Computed values

## Pb2SeTe in I41/amd, (100) surface, 9.4 Å film
BLYP results
remark: doubtful: it includes the strain energy of another functional's geometry
E_surf: 0.06 J/m2